Y2Pt4AgGe3 (P-4m2, no. 115) by r2SCAN => Y 4d contribution to N(E_F) in states per eV per Y atom 0.89, Pt 5d contribution to N(E_F) in states per eV per Pt atom 0.57, Ag 4d contribution to N(E_F) in states per eV per Ag atom 0.11, Ge 4s contribution to N(E_F) in states per eV per Ge atom 0.036, Ge 4p contribution to N(E_F) in states per eV per Ge atom 0.65
LiRhH3 (Pm-3m, no. 221) by r2SCAN => theoretical bandgap energy 0.0 eV
SrY2Ga2 (P4/mbm, no. 127) by r2SCAN => D(E_F) 0.55 per eV per atom
CaZrSi6O15·2H2O (C2/m, no. 12) by r2SCAN => 4d-projected electron count per Zr site in the occupied bands 1.7, barycentre of the filled part of the Zr 4d band referenced to the valence band edge E_v -3.12 eV, 1s-projected electron count per H site in the occupied bands 0.3, barycentre of the filled part of the H 1s band referenced to the valence band edge E_v -6.76 eV, 3p-projected electron count per Si site in the occupied bands 0.9, barycentre of the filled part of the Si 3p band referenced to the valence band edge E_v -4.68 eV
NH3SO3 (Pbca) by r2SCAN+rVV10 => N–H nearest-neighbor distance 1.03 Å, S–O nearest-neighbor distance 1.44 Å
Mn2RhIr9 (P4/mmm, no. 123) by r2SCAN => net magnetic moment μ 0.0 Bohr magnetons per atom
Pb6B10O21 (P-1) by r2SCAN => r2SCAN band gap without spin-orbit coupling 3.62 eV
LiEuGdSe3 (C2/m, no. 12) by HSE06 => theoretical minimum vertical gap between the valence and conduction bands 0.97 eV